DFT results

1. TaPt2 (Pnma): mBEEF DOS within ~0.4 eV of EF 0.529 states/eV per atom
2. CaZnO2 (Pnma), substitutional Bi impurity at the Ca site, substitution level 1/8: AM05 (remark: doubtful: it includes the strain energy of another functional's geometry) substitution energy E_sub 5.99 eV
3. Fe4Al3 (I4/mmm), (001) surface plane, 9.8 Å thick layer: DFT (PBEsol) DOS within ~0.2 eV of EF 0.741 states/eV per atom, largest atomic spin magnetic moment 2.047 μ_B
4. IrRhNi2 (I-4m2): DFT (PBEsol) cell volume per atom 12.1 Å3/atom
5. MgCu2Zn4 (I4/mmm): HSE06 hybrid DFT DOS within ~0.4 eV of EF 0.256 states/eV per atom
6. Ba2Pd6GeAs (R-3m): SevenNet-0 (machine-learned potential) isotropic shear modulus μ (Hill approximation) 25.98 GPa, Young's modulus (Voigt–Reuss–Hill average) 70.62 GPa, single-crystal elastic constant C11 119.5 GPa, single-crystal elastic constant C12 60.35 GPa, single-crystal elastic constant C13 69.98 GPa, single-crystal elastic constant C33 111.4 GPa
7. GeTe (P2_12_12_1), 2D sheet, number of layers: 1: HLE17 ionization potential 5.90 eV
8. MoRh2 (Pnma), (001) surface plane, 4.1 Å thick layer: HSE06 hybrid DFT calculated band-gap energy 0.00 eV [experiment: bulk MoRh2 (ε, hexagonal, P63/mmc): band gap = 0 eV (a metal, no gap)]
9. In2GaSb3 (Cm), neutral Sb interstitial, 30-atom cell, from the pure elements: r2SCAN meta-GGA (remark: doubtful) formation energy 2.51 eV
10. LaPdGaAl2 (Imm2), (100) surface plane, 8.6 Å thick layer: HSE12s+SOC DOS within ~0.2 eV of EF 0.579 states/eV per atom
11. Pt3Ga (I4/mcm), (101) surface plane, 11.2 Å thick layer: r2SCAN meta-GGA E_surf 1.63 J/m^2
12. NbRuP (Pnma), (001) surface plane, 3.6 Å thick layer: r2SCAN+D3(BJ)-ATM vacuum work function 4.05 eV
13. W2Si (P-31m): HSE06 hybrid DFT calculated band-gap energy 0.00 eV
14. alpha-As2Se3, substitutional Cl impurity at the Se site (site 1 of 3), substitution level 1/24: HSE06+D3(BJ) substitution energy E_sub 0.60 eV
15. TiSn4S9Se (Cm): r2SCAN+rVV10 cell volume per atom 22.8 Å3/atom
16. B8 AlAs, substitutional Se impurity at the Al site, substitution level 1/18: r2SCAN meta-GGA DOS within ~0.4 eV of EF 0.185 states/eV per atom
17. SrCo2Ga9 (P6/mmm), Fe substituting for Co, 1 in 4: HSE06 hybrid DFT DOS within ~0.4 eV of EF 0.178 states/eV per atom
18. Sc4AuGa3 (Pmm2), neutral Sc interstitial, 32-atom cell, from the pure elements: r2SCAN meta-GGA formation energy 3.08 eV
19. ScMnCo2C (P2/m), neutral Sc vacancy, 30-atom cell: DFT (PBEsol) mean radial shift ⟨Δr⟩ of the defect's first neighbours (negative if inward) -0.050 Å, maximum host-atom displacement 0.212 Å
20. CoTi2Se4 (C2/m): PBEsol+DMFT largest persistent d-electron local moment in the paramagnet 0.866 μ_B, max. instantaneous d moment 1.562 μ_B, m*/m_band 2.202
21. Y2RhAl8 (P4/mmm), neutral He at an interstitial site, vs. pure elements, 33 atoms/cell: SCAN+rVV10 (remark: doubtful: it includes the strain energy of another functional's geometry) formation energy 1.37 eV
22. HfTi5Ni4Zn2 (I4/mmm): r2SCAN meta-GGA cell volume per atom 14.4 Å3/atom
23. Ag2SiSTe2 (Cmc2_1): r2SCAN+D3(BJ) strong optical absorption onset E_onset at 10 μm⁻¹ 1.756 eV, R at 589 nm 32.30 %, n at 589 nm 3.101, extinction coefficient at 589 nm 1.226, n at 193 nm 1.883, extinction coefficient at 193 nm 1.793
24. ZrTa2MoS8 (Pmm2), neutral vacancy on the S sublattice (next to 2 Mo and 1 Ta), vs. pure elements, 24 atoms/cell: r2SCAN meta-GGA (remark: doubtful: it includes the strain energy of another functional's geometry) formation energy 2.98 eV